DFT results

compound & space group & case & functional & remark & result \\
\hline
wurtzite ZnO & P63mc & Os on Zn's site, charge +3, spin 1/2, about Cs symmetry & r²SCAN on HSE06 geometries & - & net spin on all the O atoms 0.30 electrons; net spin on all the Os atoms 0.66 electrons; net spin on all the Zn atoms 0.04 electrons \\
monoclinic ZrO$_{2}$ & P2$_{1}$/c, No. 14 & complex formed by a Ta atom occupying a Zr lattice site and a Sc atom occupying a Zr lattice site, defect charge -1, electron spin 1/2, point symmetry ~C1 & DD-PBE0 on HSE06 geometries & - & net spin on all the O atoms 0.24 electrons; net spin on all the Sc atoms 0.00 electrons; net spin on all the Ta atoms 0.64 electrons; net spin on all the Zr atoms 0.12 electrons \\
antiferrodistortive SrTiO$_{3}$ & - & Pd atom occupying a Ti lattice site, S = 1 center with charge -2, pseudo-C$_{i}$ symmetry & PBEsol on HSE06 geometries & some of the distortion may be the host's own & net spin on all the O atoms 0.61 electrons; net spin on all the Pd atoms 1.19 electrons; net spin on all the Sr atoms -0.01 electrons; net spin on all the Ti atoms 0.21 electrons \\